[r²SCAN+rVV10 in VASP] Si2Cl6 adsorbed on bare θ-TaN(0001), ending in Ta, coverage 1.12 per nm², intact (remark: this method missed its lab check; may be in another magnetic state; the surface is metastable, as it has a lower form; at best metastable, as a reacted form is lower in r2SCAN+rVV10): Ead (negative values indicate attraction to the surface) = -0.93 eV
[r²SCAN+rVV10] bare zinc-blende ZnS(110), etch step CH2F2(g) → CH2F (on 1 S) + F (on 1 Zn) (CH2F2 breaking its C-F bond), 1.22 nm² cell (remark: not checked against measurements): barrier height measured from the adsorbed state = 1.29 eV, ETS − E_separated reactants = 0.87 eV, reverse barrier = 0.82 eV, largest cumulative energy rise between any state and a later one on the reaction pathway = 1.29 eV
[HSE06 ΔSCF on r²SCAN+rVV10 geometries] monoclinic HfO2(001) after fluorination, with 7.6 F atoms/nm² in bridge sites, Si atom (in F3Si; bonded to 3 F, and to O of the surface) of reacted SiF4 (split into F3Si (on Hf and O) and F (on Hf)), areal coverage of 0.95 per square nanometer (remark: its lab check passed, but had no case like this; one of several forms of this termination; the surface is metastable, as it has a lower form; other products may be lower): Si 2p3/2 BE (vs. E_vac of the adsorbate-free surface, one-point calibration to experiment) = 110.45 eV
[r²SCAN+rVV10] layered hexagonal Al0.67Sc0.33N (layers constrained to be planar) co-doped with 4.17% Zn on the cation sublattice and 4.17% O on the anion sublattice, unstressed, disorder represented by a single Al30Sc16Zn2N46O2 quasirandom cell: crystal volume per cation-sublattice site = 21.93 Å3, unit-cell c/a ratio = 1.259
[r²SCAN] amorphous GaZnO_x (Ga/Zn = 1/2), Ga atom (neighbours O at 1.81, 1.84, 1.84 and 1.89 Å; nearest metal Zn at 2.74 Å), pristine structure from quench run 4 (remark: not checked against measurements; a learned potential made the glass): Ga 1s BE shift (initial state only) vs. mean Ga BE of the defect-free film = -0.13 eV
[r²SCAN] amorphous Ga-Zn oxide (Ga:Zn = 1:1), Ga atom (neighbours O at 1.79, 1.83, 1.90 and 1.93 Å; nearest metal Ga at 2.91 Å), defect-free, quenched sample 4 (remark: not checked against measurements; a learned potential made the glass): Ga 1s BE shift (initial state only) vs. mean Ga BE of the defect-free film = -0.04 eV
[HSE06 on r²SCAN geometries] amorphous phase of In-Ga-Zn-O with 1:4:1 cation stoichiometry, O atom (bonded to 2 Ga and 2 Zn; to 1 Ga and 2 Zn without the defect; 3.30 Å from the defect) at interstitial H (charge +1; as a hydroxyl; nearest metals Ga at 2.3 Å, In at 2.5 Å, In at 2.5 Å, Ga at 2.6 Å and Ga at 2.8 Å) (remark: such values missed their lab check; a learned potential made the glass; the sign means little, as η is near 1): oxygen-17 quadrupolar coupling C_Q = -3.29 MHz
[harmonic transition-state theory on optB88-vdW//rev-vdW-DF2] H2O2* → 2 OH* on CH2CHCH2-precovered Rh(111) (3.0 CH2CHCH2/nm²), 1.01 nm² surface supercell (remark: the same calculation in rev-vdW-DF2 missed its lab check on clean surfaces' barriers): base-10 logarithm of the forward reaction rate constant in s⁻¹ at 200 °C = 13.0, base-10 logarithm of the forward reaction rate constant in s⁻¹ at 300 °C = 13.1, base-10 logarithm of the forward reaction rate constant in s⁻¹ at 400 °C = 13.1, lg(k_rev/s⁻¹) at 300 °C, site-normalised, unit coverages = -10.2
[HSE06] tetragonal TiSrO3 (space group I4/mcm), Re_Ti defect, μ_tot(q = +2) = 1 μB, μ_tot(q = +1) = 2 μB (remark: depends on the cell's size; may include a distortion of the host itself): ε(2+/+) − Ev = 2.33 eV, Ec − ε(2+/+) = 1.02 eV
[PBEsol on HSE06 geometries] cubic GaP, Os_Ga defect, charge 0, spin 1/2, about C3v symmetry, nucleus: P with 1 Os at 2.30 Å and 3 Ga at 2.37 Å, 2.3 Å from the atom with the most spin: local spin population from Voronoi analysis = 0.108 electrons
[r²SCAN+rVV10//rev-vdW-DF2] Fe(C7H4F6P)2 in the solid state, molecular crystal, space group C2/c, Z = 2 in the primitive cell (remark: the same calculation in rev-vdW-DF2 missed its lab check on differences between like compounds): static sublimation energy without vibrational contributions = 131.5 kJ mol⁻¹, sublimation enthalpy ΔH_sub at 298 K = 126.7 kJ mol⁻¹
[PBEsol on HSE06 geometries] cassiterite (SnO2), Mn_Sn defect, charge 0, spin 3/2, about D2h symmetry, nucleus: Sn with 6 O at 2.06 to 2.09 Å, 3.69 Å from the atom with the most spin, mean of 4 alike (remark: the isotropic part lacks core polarization): a_iso(¹¹⁹Sn) = -20.3 MHz, anisotropic part (A∥ − a)/2 of the ¹¹⁹Sn hyperfine interaction = -0.92 MHz